DFT results

At the r2SCAN+rVV10 level, SF6 adsorbed on non-crystalline SiO2 after drying, with strained, exposed Si atoms and 1.4 free OH per square nanometre (undissociated, 0.69 molecules/nm²) (remark: one small patch, and a learned potential made the glass; the surface is metastable, as it has a lower form) shows a minimum non-bonding separation of adsorbate F from surface Si of 3.24 Å and a largest adsorption-induced change in S-F bond length of 0.008 Å.
At the r2SCAN+rVV10 level, F2 adsorbed on F-terminated Si(100)-(2×1) with one F per dimer atom (undissociated, 0.85 molecules/nm²) (remark: at best metastable, as a reacted form is lower in r2SCAN+rVV10) shows a minimum non-bonding separation of adsorbate F from surface Si of 3.00 Å and a largest change in fluorine-fluorine bond length on adsorption of 0.020 Å.